Calculated properties

formula, space group, system, theory, workfunction [eV]
(110)-oriented PtTa surface, P4/nmm, 7.1 Å thick, DFT (LDA), 4.65
(10-10)-oriented Ru3V surface, P63/mmc, 14.0 Å thick, mBEEF, 4.65